Simulation summary

Compound  Space group  Method  E_form [eV/atom]
RbVCl3  P63/mmc  r2SCAN  -1.99